{"compound": "Si", "system": "Zn-vacancy complex, charge -1, spin 1/2, about Cs symmetry, nucleus: Si with 4 Si at 2.35 to 2.36 Å, 3.98 Å from the atom with the most spin, mean of 2 alike", "method": "r2SCAN on HSE06 geometries", "∫(ρ↑ − ρ↓) dV over the atom's Voronoi cell [electrons]": 0.021}
{"compound": "beta-SiC", "system": "Si vacancy, 3C polytype, charge -1, spin 3/2, about Td symmetry, nucleus: C with 3 Si at 1.83 Å, with the most spin, mean of 4 alike", "method": "r2SCAN on HSE06 geometries", "∫(ρ↑ − ρ↓) dV over the atom's Voronoi cell [electrons]": 0.601}
{"compound": "monoclinic HfO2", "space_group": "P21/c, No. 14", "system": "Co interstitial, charge +2, spin 1/2, about Ci symmetry, nucleus: Hf with 7 O at 2.02 to 2.27 Å, 4.69 Å from the atom with the most spin, mean of 2 alike", "method": "PBEsol on HSE06 geometries", "∫(ρ↑ − ρ↓) dV over the atom's Voronoi cell [electrons]": 0.003}